perovskite SrHfO3 supercell of 8 formula units with 1 Hf replaced by Y and 1 H added interstitially, lowest arrangement found, stress-free, space group P1, pseudocubic axes a ≤ b ≤ c, single domain at 0 K and fixed strain by DFT-PBEsol (remark: the same calculation in r2SCAN+rVV10 missed its lab check; the cell is polar, so this may be a frozen ferroelectric's response) → average static dielectric constant 31.4, static dielectric constant ε_0 in the a direction 30.2, static dielectric tensor component ε_bb 31.0, static permittivity ε_c 33.2
tetragonal (P42/nmc) Hf0.5Zr0.5O2:La,F with La at a cation-site fraction of 3.12% and F at an anion-site fraction of 1.56%, stress-free, one quasi-random Zr16Hf15LaO63F cell by DFT-PBEsol (remark: the same calculation in r2SCAN+rVV10 missed its lab check; functionals disagree widely) → mean static dielectric constant at fixed strain 65.9, ε_min^S (static, smallest principal value) 20.0, intermediate principal value of the clamped static dielectric tensor 86.2, largest principal static relative permittivity ε^S 91.5